Zr2PdGa (P4/mmm); LDA (remark: doubtful); mean Fermi velocity: 3.550 10⁵ m/s
MnRh2Ti (Fm-3m), on the lattice of MnRh2Ga; optB86b-vdW (remark: doubtful); mean Fermi velocity: 3.691 10⁵ m/s
Ni₂CuGa (P4/mmm, tetragonal); HSE (remark: doubtful); mean Fermi velocity: 5.663 10⁵ m/s
BaSrLi (I4mm, tetragonal); GGA-PBEsol (remark: doubtful); mean Fermi velocity: 2.570 10⁵ m/s
InSn (P63/mmc); HSE (remark: doubtful); mean Fermi velocity: 12.46 10⁵ m/s
Pt₂MgGa (P4/mmm, tetragonal); mBEEF (remark: doubtful); mean Fermi velocity: 8.469 10⁵ m/s
ordered Ta₀.₅Nb₀.₅Mo (Fm-3m, cubic); HSE; mean Fermi velocity: 7.912 10⁵ m/s
Mg2LiNi (P4/mmm), on the lattice of Mg2PdNi; GGA-PBEsol (remark: doubtful); mean Fermi velocity: 6.306 10⁵ m/s
MgLaGa₂ (P4/mmm, tetragonal); LDA (remark: doubtful); mean Fermi velocity: 5.324 10⁵ m/s
Cu₃Cd (Pm-3m, cubic); GGA-PBEsol (remark: doubtful); mean Fermi velocity: 10.99 10⁵ m/s
Zn2Al (P-3m1); r²SCAN (remark: doubtful); mean Fermi velocity: 12.69 10⁵ m/s; resistivity times mean free path, ρλ (mean over directions): 8.481 10⁻¹⁶ Ω m²; resistivity times mean free path, ρλ (along c): 10.85 10⁻¹⁶ Ω m²
Sn₂AsTe (R-3m, rhombohedral); SCAN+rVV10 (remark: doubtful); mean Fermi velocity: 7.445 10⁵ m/s